Simulation summary

iridium germanide IrGe (P6_3/mmc)
functional: revTPSS
spectral reflectance at 589 nm: 65.20 %
n(589 nm): 2.061
imaginary part of the refractive index at 589 nm: 3.785
n(193 nm): 2.270
imaginary part of the refractive index at 193 nm: 2.752

TaNbPd (P4/nbm), 2 + 2 superlattice
functional: TM
spectral reflectance at 589 nm: 61.18 %
n(589 nm): 3.155
imaginary part of the refractive index at 589 nm: 3.905
n(193 nm): 1.391
imaginary part of the refractive index at 193 nm: 2.145

Al2Ga2N2PAs (Amm2), SL with (m, n) = (1, 1)
functional: DFT (r2SCAN)
spectral reflectance at 589 nm: 23.59 %
n(589 nm): 2.866
imaginary part of the refractive index at 589 nm: 0.240
imaginary part of the refractive index at 193 nm: 2.432

cubic TiS2
functional: HLE17
spectral reflectance at 589 nm: 29.52 %
n(589 nm): 2.413
imaginary part of the refractive index at 589 nm: 1.430
n(193 nm): 0.635
imaginary part of the refractive index at 193 nm: 1.374
experimental value: TiS2 (P-3m1): refractive index = 3.79 (at 589 nm, only one index listed)

Mg2TiVIr2Zn2 (P-4m2), SL with (m, n) = (1, 1)
functional: DFT (r2SCAN)
spectral reflectance at 589 nm: 60.20 %
n(589 nm): 3.204
imaginary part of the refractive index at 589 nm: 3.812
n(193 nm): 1.196
imaginary part of the refractive index at 193 nm: 1.999

manganese nickel selenide MnNiSe2 (P-4m2)
functional: optPBE-vdW
spectral reflectance at 589 nm: 44.03 %
n(589 nm): 2.967
imaginary part of the refractive index at 589 nm: 2.339
n(193 nm): 1.538
imaginary part of the refractive index at 193 nm: 1.265

MgCu2SnSe2S2 (P2), SL with (m, n) = (1, 1)
functional: DFT (PBEsol)
spectral reflectance at 589 nm: 24.79 %
n(589 nm): 2.757
imaginary part of the refractive index at 589 nm: 0.740
n(193 nm): 2.257
imaginary part of the refractive index at 193 nm: 2.026

ordered ZrIn0.5Al0.25Ga0.25 (Cmmm), SL with (m, n) = (1, 1)
functional: DFT (PBEsol)
remark: doubtful: differences from other cells or methods may come from unequal k-meshes, smearings or other settings
spectral reflectance at 589 nm: 47.96 %
n(589 nm): 3.139
imaginary part of the refractive index at 589 nm: 2.645
n(193 nm): 1.373
imaginary part of the refractive index at 193 nm: 2.791

Ta-Nb-W-Ga compound TaNb2WGa2 (P4mm), SL with (m, n) = (1, 1)
functional: DFT (PBEsol)
spectral reflectance at 589 nm: 51.26 %
n(589 nm): 3.803
n(193 nm): 1.710
imaginary part of the refractive index at 193 nm: 2.791

RuSi2 (P4/mmm)
functional: SCAN
spectral reflectance at 589 nm: 34.30 %
n(589 nm): 3.385
imaginary part of the refractive index at 589 nm: 1.175
n(193 nm): 2.708
imaginary part of the refractive index at 193 nm: 2.541

Ni-Hg-Ga compound NiHgGa (P4_2/mmc)
functional: SCAN+rVV10
spectral reflectance at 589 nm: 37.98 %
n(589 nm): 3.099
imaginary part of the refractive index at 589 nm: 1.785
n(193 nm): 1.000
imaginary part of the refractive index at 193 nm: 1.883

HfNiGe (P-6m2)
functional: DFT (PBEsol)
spectral reflectance at 589 nm: 44.48 %
n(589 nm): 3.047
imaginary part of the refractive index at 589 nm: 2.361
n(193 nm): 1.743
imaginary part of the refractive index at 193 nm: 2.216

ScTiGe (P4/nmm)
functional: DFT (PBEsol)
spectral reflectance at 589 nm: 54.97 %
n(589 nm): 3.495
imaginary part of the refractive index at 589 nm: 3.292
n(193 nm): 1.701
imaginary part of the refractive index at 193 nm: 2.349

Al-Ga-Sn-Bi compound AlGaSnBi2 (P4/mmm), SL with (m, n) = (2, 2)
functional: MS-PBEl
spectral reflectance at 589 nm: 82.23 %
n(589 nm): 1.904
imaginary part of the refractive index at 589 nm: 5.868
n(193 nm): 0.349
imaginary part of the refractive index at 193 nm: 2.083

BaSiGe (P2/m), 1 + 1 superlattice
functional: DFT (PBEsol)
spectral reflectance at 589 nm: 47.12 %
imaginary part of the refractive index at 589 nm: 2.483
n(193 nm): 0.722
imaginary part of the refractive index at 193 nm: 2.122

TaPdPtNi (P4/nmm), 1 + 1 superlattice
functional: DFT (PBEsol)
spectral reflectance at 589 nm: 56.69 %
n(589 nm): 5.223
imaginary part of the refractive index at 589 nm: 3.084
n(193 nm): 1.379
imaginary part of the refractive index at 193 nm: 2.237

beta-RbCuC2
functional: DFT (PBEsol)
remark: doubtful: two programs disagree under PBEsol
spectral reflectance at 589 nm: 22.10 %
n(589 nm): 2.631
imaginary part of the refractive index at 589 nm: 0.571

manganese nickel sulfide MnNiS2 (P-4m2)
functional: r²SCAN+rVV10
spectral reflectance at 589 nm: 41.76 %
n(589 nm): 2.523
imaginary part of the refractive index at 589 nm: 2.218
n(193 nm): 1.927
imaginary part of the refractive index at 193 nm: 1.598

Ta-Co compound Ta2Co (I4/mcm)
functional: DFT (PBEsol)
spectral reflectance at 589 nm: 61.08 %
n(193 nm): 1.606

Ta4CoNi (Cmmm), 2 + 2 superlattice
functional: DFT (r2SCAN)
spectral reflectance at 589 nm: 58.05 %
n(589 nm): 3.410
imaginary part of the refractive index at 589 nm: 3.615
n(193 nm): 1.712
imaginary part of the refractive index at 193 nm: 2.526

ZnInPO (Pmc2_1)
functional: DFT (PBEsol)
spectral reflectance at 589 nm: 29.21 %
n(589 nm): 3.149
imaginary part of the refractive index at 589 nm: 0.761
n(193 nm): 1.626
imaginary part of the refractive index at 193 nm: 1.926

strontium cadmium indium silicide Sr4CdInSi2 (Pmm2), SL with (m, n) = (1, 1)
functional: DFT (PBEsol)
spectral reflectance at 589 nm: 43.49 %
n(589 nm): 2.629
imaginary part of the refractive index at 589 nm: 2.333
n(193 nm): 0.950
imaginary part of the refractive index at 193 nm: 1.625

iron ruthenium silicide FeRuSi4 (Pmma), SL with (m, n) = (2, 2)
functional: rMS-RPBEl
spectral reflectance at 589 nm: 42.49 %
n(589 nm): 3.989
imaginary part of the refractive index at 589 nm: 1.690
n(193 nm): 2.534
imaginary part of the refractive index at 193 nm: 3.087

BaPdRuGe2 (I-4m2)
functional: rMS-RPBEl
spectral reflectance at 589 nm: 46.17 %
n(589 nm): 2.923
imaginary part of the refractive index at 589 nm: 2.516
n(193 nm): 1.698
imaginary part of the refractive index at 193 nm: 1.587

Ta-Nb-Ga compound TaNbGa (I4mm)
functional: DFT (r2SCAN)
spectral reflectance at 589 nm: 52.08 %
n(589 nm): 3.492
n(193 nm): 2.035
imaginary part of the refractive index at 193 nm: 2.532

Hf4GaSn (P4/mcc), 1 + 1 superlattice
functional: MS-B86bl
spectral reflectance at 589 nm: 44.43 %
n(589 nm): 3.586
imaginary part of the refractive index at 589 nm: 2.187
imaginary part of the refractive index at 193 nm: 2.781

scandium nitride ScN (P4_2/mnm)
functional: G0W0+BSE
spectral reflectance at 589 nm: 19.32 %
n(589 nm): 2.569
experimental value: ScN (Fm-3m): refractive index = 2.46

α-PbO2-type TiO2
functional: DFT (PBEsol)
remark: doubtful: two programs disagree under PBEsol
spectral reflectance at 589 nm: 26.13 %
imaginary part of the refractive index at 193 nm: 1.272

NiIrGe2 (Pmc21), 1 + 1 superlattice
functional: MVS
spectral reflectance at 589 nm: 49.33 %
n(589 nm): 3.545
imaginary part of the refractive index at 589 nm: 2.707
n(193 nm): 1.878
imaginary part of the refractive index at 193 nm: 2.472

W-Sn compound W3Sn (Pm-3n)
functional: SCAN
spectral reflectance at 589 nm: 54.41 %
n(589 nm): 4.594
imaginary part of the refractive index at 589 nm: 3.002
n(193 nm): 1.821
imaginary part of the refractive index at 193 nm: 2.519

Ag-Au-Sn compound Ag3Au3Sn2 (Pmm2), SL with (m, n) = (1, 1)
functional: v2-sregTM
spectral reflectance at 589 nm: 74.70 %
n(589 nm): 1.940
imaginary part of the refractive index at 589 nm: 4.694
n(193 nm): 1.148
imaginary part of the refractive index at 193 nm: 1.613

Ni2PdPtSi2 (P4mm), 1 + 1 superlattice
functional: LAK
spectral reflectance at 589 nm: 49.94 %
n(589 nm): 3.168
imaginary part of the refractive index at 589 nm: 2.818
n(193 nm): 1.830
imaginary part of the refractive index at 193 nm: 1.827